Calculated properties

crystal  space group  case  functional  remark  result
hydroxylated m-ZrO₂(001) at a bridging OH coverage of 7.5 nm⁻²  -  N atom (in C8H26HfN4; bonded to 2 C and Hf; one of 2 alike) of reacted Hf(NMe2)4 (turned into C8H26HfN4 (with H2 from the slab, on O)), at a coverage of 0.93/nm²  r²SCAN on r²SCAN+rVV10 geometries  other products may be lower  Bader charge of N (ground state) -1.28 e; Bader charge of N (with the core hole, counting its charge) -1.20 e; adsorbate's gain of Bader electrons with the core hole (which overstates the charge transfer) 0.16; range of the initial-state N 1s shifts over the like atoms (highest less lowest) 0.15 eV
In-Ga-Zn oxide (amorphous, 1:1:2 metal atomic ratio)  -  In atom (neighbours O at 2.14, 2.17, 2.18 and 2.18 Å; H at 2.38 Å; nearest metal Zn at 2.75 Å; 2.02 Å from the defect) with the most spin in its sphere at an O vacancy holding one H (charge 0; as H on metal; the missing O was bonded to 3 In and 1 Zn; nearest metals Zn at 1.9 Å, In at 2.0 Å, In at 2.3 Å, In at 2.6 Å and Zn at 3.7 Å)  HSE06 on r²SCAN geometries  not checked against measurements; a learned potential made the glass; it may ionize in a larger cell; this method's Ga and In couplings were 30 to 70% too small in two measured radicals; the isotropic part lacks core polarization; this form is never the stable one in HSE06  isotropic ¹¹⁵In hyperfine coupling 5420 MHz; principal ¹¹⁵In hyperfine value (smallest in size) 5353 MHz; principal ¹¹⁵In hyperfine value (middle in size) 5357 MHz; principal ¹¹⁵In hyperfine value (largest in size) 5551 MHz
aqueous-phase Si-H bond rupture in the silicon model SiH₂(SiH₃)-H by H₃O⁺-driven acid hydrolysis  -  reactants plus 3 explicit H2O, etchant conc. 1 M, direct non-adduct route  ωB97M-V/C-PCM//B3LYP-D4  this method missed its lab check; a structure keeps a stray imaginary mode; probably too high, as the hydronium must stay beside the bond  Gibbs energy of the product complex relative to the separated reactants (25 °C) 1.5 kJ/mol
bare bixbyite Y2O3(111)  -  ligand transfer O* + BBr3 → O-BBr2* + Br*, which hands Br to a top Y atom (originally bonded to 5 O), 1.94 nm² cell  RPBE//r²SCAN+rVV10  not checked against measurements; the ligand ends on another atom  reaction energy (from the separated reactants to the product, at the best site found) -3.05 eV
thermal ALD of ZrAl₃ on Al-terminated D023 ZrAl₃(110) by sequential exposure to ZrI₄, Al(CH₃)₂Cl and H₂  -  doses: 10 Pa for 2 s then 100 Pa for 10 s then 100 Pa for 10 s, with 5 s purges  a mean-field microkinetic model on rev-vdW-DF2 (worse than guessing on published processes)  this model missed its lab check; saturation is unsure, as dense layers rebuild the surface; no growth of ZrAl3; that may be false, as this functional puts deposition too far uphill  net Al growth per cycle (100 °C) 0.26 atoms/nm²; net Zr growth per cycle (100 °C) 0.12 atoms/nm²
NiAl  Pm-3m  under a constant hydrostatic pressure of 8 GPa, in tension along [100], other stresses relaxed, stress and strain counted from the hydrostatic state  r²SCAN  past the first instability in r2SCAN  transverse strain (along [010], at 37.5% tensile strain) -10.7 %
gaseous AlF3(SMe2)  -  name: (dimethyl sulfide)trifluoroaluminium  binary-encounter-Bethe (BEB) theory on G0W0 levels//ωB97X-D3(BJ)  not checked against measurements  electron energy at the peak of the ionization cross section 88 eV
the reaction MoNI3* + H* → MoNI2* + HI* on Mo/N-terminated β-Mo2N(001)  -  -  harmonic transition-state theory on RPBE//rev-vdW-DF2  the program warned about an electronic state; the barrier may be far too high, as the path may not begin at the reactant's lowest pose; the path's real top is probably higher; probably too high; only an estimate, as no saddle converged  log10 of the forward rate constant in s⁻¹ (200 °C, per site at unit coverages) -7.9; log10 of the forward rate constant in s⁻¹ (300 °C, per site at unit coverages) -4.1; log10 of the forward rate constant in s⁻¹ (400 °C, per site at unit coverages) -1.4; log10 of the backward rate constant in s⁻¹ (300 °C, per site at unit coverages) 10.7
NbSi2  P6222  interstitial Mo  RPBE on r²SCAN geometries  not checked against measurements  solution energy (against bulk Mo) 4.42 eV
atomic Cl on the stepped Ru(101̄5) surface  -  chlorine in the energetically favored site, area density 1.0 nm⁻²  rev-vdW-DF2  this method missed its lab check on pure metals  adsorption energy (Cl taken from gaseous HCl minus ½ H2, negative if exothermic) -2.01 eV
In-Ga-Zn oxide (amorphous, 2:3:1 metal atomic ratio)  -  In atom (neighbours O at 2.09, 2.09, 2.11, 2.15, 2.23 and 2.61 Å; nearest metal Ga at 3.23 Å), defect-free quenched configuration #7  HSE06 ΔSCF on r²SCAN geometries  not checked against measurements; a learned potential made the glass  core-level In 3d binding-energy shift (relative to its element's mean in the defect-free film) -0.26 eV
XeF₂ adsorbed on aminated monoclinic HfO₂(001), with 3.8 bridging NH₂ and 3.8 bridging OH per nm²  -  coverage 0.95 per nm², reacted: split into Xe (unbound) and 2 × F (on Hf), 2 Xe-F bonds opened  rev-vdW-DF2//r²SCAN+rVV10  not checked against measurements; the surface is metastable, as it has a lower form; other products may be lower  reactive adsorption energy from the gas (negative if exothermic) -3.03 eV
GaP  F-43m  interstitial Cu at the P core of the Lomer edge dislocation, Burgers vector 1/2⟨110⟩, line along ⟨110⟩, glide plane (001), core structure: 5/7 ring, one defect per 15.4 Å of line  r²SCAN  the crystal between the cell's cores is strongly sheared  distance from Cu to its nearest atom (in the bulk, charge +1) 2.39 Å; Löwdin charge of Cu (in the bulk, charge +1) 0.88 e
unsupported (0001) film of hexagonal (P-3m1) La₂O₃, 6 cation layers thick  -  2×2 periodicity, unpassivated, Al substituted for La at 1 per 53 Å² cell in cation layer 1 from the surface, orientation indexed to a = 3.9 Å, b = 3.9 Å, c = 6.1 Å  r²SCAN+rVV10  not checked against measurements; includes a lasting rearrangement of the host; the k-mesh can miss a band edge  ionisation energy (face near the dopants) 4.36 eV; ionisation energy (far face) 5.73 eV; electron affinity (face near the dopants) 2.02 eV; electron affinity (far face) 3.39 eV; calculated band gap (counting any surface states) 2.34 eV
a-In-Ga-O (cation ratio In:Ga = 3:1)  -  O atom (bonded to 3 In and 1 Ga; 3.12 Å from the defect) at an O vacancy with one H 2.6 Å away (charge -1; as H on metal; the missing O was bonded to 3 In; the metals nearest to the vacant site are In at 1.6 Å, In at 2.2 Å, In at 2.5 Å, In at 2.8 Å and Ga at 3.0 Å)  HSE06 on r²SCAN geometries  such values missed their lab check; a learned potential made the glass; it may ionize in a larger cell; metals trap two of the electrons, and in HSE06 such forms are almost never as stable as charge +1  quadrupole coupling C_Q of ¹⁷O 2.99 MHz
near-interface V_C at the polar faces of 4H-SiC under nitrided SiO₂  -  3.2 Å into the 4H-SiC from interface 2, the C face, (000-1), of 4H-SiC against nitrided SiO2, at a site bonded to 4 Si, Fermi level at the VBM of 4H-SiC, against graphite  r²SCAN  one site in one model; includes a wider rearrangement of the stack; the carrier is trapped on other atoms nearby; involves a charge that breaks a bond of the interface's own; not checked against measurements  formation energy (charge +1) 2.24 eV; formation energy (charge 0) 3.14 eV